Task: estimate the PBEsol+DMFT result for orthorhombic TiAg (Pmma, No. 51) (+2.4% (010) biaxial strain).
Answer: long-time d-shell moment in the paramagnet (maximum over sites) 0.639 μ_B, largest equal-time local magnetic moment of any d shell 1.796 μ_B and quasiparticle mass renormalization 1.566